{"compound": "F on O's site in amorphous InGaZnO4", "system": "at an O site originally bonded to Ga at 1.85 Å, Ga at 1.86 Å, Zn at 2.11 Å", "method": "DD-PBE0", "remark": "a learned potential made the glass; not checked against measurements; one site in one model", "ΔE for filling V_O with ½F2 (q = 0 → +1, E_F = E_CBM, negative if favorable) [eV]": -4.14, "ΔE for filling V_O with ½F2 (q = +2 → +1, E_F = E_CBM, negative if favorable) [eV]": -5.07}